Calculated properties

Task: estimate the LDA result for wurtzite ZnO (space group P63mc) (-1.2% biaxial strain in the (10-10) plane).
Answer: lowest optical phonon at the zone centre (negative if imaginary) 84.52 cm⁻¹

Q: What does HISS give for V2Mn (space group I4/mmm) (-1.5% biaxial strain parallel to (110), zero out-of-plane strain)?
A: The lowest optical phonon at the zone centre (negative if imaginary) is 276.8 cm⁻¹.